{"formula": "InGaTe2", "sg": "R3m", "xc": "PBE+D4", "mean atomic volume [Å3/atom]": 32.4}
{"formula": "BaPbTi2O6", "sg": "P4mm", "xc": "WC", "remark": "doubtful: it relaxed to a cell whose proportions differ from the given one's by over 8%", "mean atomic volume [Å3/atom]": 12.5}